Computed values

r²SCAN+D3(BJ) gives a neutral F vacancy (site 1 of 2) in NbS2F2 (P-1) (30-atom cell) a cell spin magnetic moment of 1 μB and a largest on-site spin moment of 0.532 μB.

HSE06 hybrid DFT gives a Lu dopant on a Mg site (Lu_Mg) (4-fold site) in Mg3BN3 (P6_3/mmc) (1 in every 24 substituted) (remark: doubtful) a cell spin magnetic moment of 0.000 μB and a largest on-site spin moment of 0.000 μB.

vdW-DF2 gives a neutral Hg interstitial (Hg_i) in Hg6CdTe7 (R3m) (42 atoms/cell) (remark: doubtful) a cell spin magnetic moment of 0.056 μB.

DFT (PBEsol) gives an Au dopant on a Si site (Au_Si) in pyrite-type SiN2 (1 in every 8 substituted) a cell spin magnetic moment of 0.999 μB and a largest on-site spin moment of 0.343 μB.

mTASK predicts that a Ti dopant on an In site (Ti_In) in Ga2In2P3As (Amm2) (1 in every 8 substituted) has a cell spin magnetic moment of 1 μB and a largest on-site spin moment of 1.012 μB.

DFT (PBEsol) gives Ag substituting for Hg in SrHgAs2O7 (P-1) (1 in 4) a cell spin magnetic moment of 1 μB and a largest on-site spin moment of 0.457 μB.

DFT (PBEsol) predicts that a Nb dopant on a Ti site (Nb_Ti) (8-fold site) in Co5MoTi6 (Immm) (1 in every 12 substituted) (remark: doubtful: the k-mesh, or the interpolation on it, may be too coarse) has a cell spin magnetic moment of 4.19 μB.

DFT (PBEsol) predicts that N substituting for O (site 2 of 3) in ZrMoO5 (C2/c) (5% N) has a cell spin magnetic moment of 1 μB and a largest on-site spin moment of 0.411 μB.